Simulation summary

Calculations on Nb2Sn3(0 1 0) surface (space group Cmce, #64) (film thickness 10.1 Å) with HSE03 (remark: doubtful: it includes the strain energy of another functional's geometry) yield a surface energy of 1.11 J/m².
Calculations on Mg4ZnIn5(1 0 1) surface (space group P4/mmm, #123) (film thickness 6.3 Å) with HISS (remark: doubtful: it includes the strain energy of another functional's geometry) yield a surface energy of 0.57 J/m².
Calculations on the (100) surface of TaIrO4 (space group C2/m) (11.9 Å film) with MS0 (remark: doubtful: it includes the strain energy of another functional's geometry) yield a surface energy of 1.56 J/m².
Calculations on La2Ni2AsP(11-20) surface (space group P-6m2, #187) (film thickness 4.1 Å) with r2SCAN meta-GGA yield a surface energy of 1.29 J/m².
Calculations on AuAg(1 0 0) surface (space group Pmma, #51) (film thickness 11.9 Å) with r²SCAN+SOC yield a surface energy of 0.90 J/m².
Calculations on MnNi2Al3(1 1 0) surface (space group P4/mmm, #123) (film thickness 7.9 Å) with DFT-LDA (remark: doubtful: it includes the strain energy of another functional's geometry) yield a surface energy of 2.08 J/m².
With rev-vdW-DF2, we obtain for Cu2HfS3(1 0 0) surface (space group P21/m, #11) (film thickness 6.0 Å) (remark: doubtful: it includes the strain energy of another functional's geometry) a surface energy of 0.42 J/m².
With optB88-vdW, we obtain for V3Ir(1 1 0) surface (space group Fm-3m, #225) (film thickness 4.2 Å) (remark: doubtful: it includes the strain energy of another functional's geometry) a surface energy of 2.93 J/m².
With WC, we obtain for Ag3Cu7(1 1 0) surface (space group Pmmm, #47) (film thickness 4.0 Å) (remark: doubtful: it includes the strain energy of another functional's geometry) a surface energy of 1.55 J/m².
With r2SCAN meta-GGA, we obtain for Ta6V7(10-11) surface (space group R-3m, #166) (film thickness 12.8 Å) a surface energy of 2.89 J/m².
Calculations on GaBiO4(1 0 0) surface (space group Cmmm, #65) (film thickness 9.9 Å) with DFT (PBEsol) yield a surface energy of 1.35 J/m².
With MACE-MPA-0 (machine-learned potential), we obtain for the (110) surface of Sc5SiS4 (space group I4/m) (5.8 Å film) a surface energy of 0.79 J/m².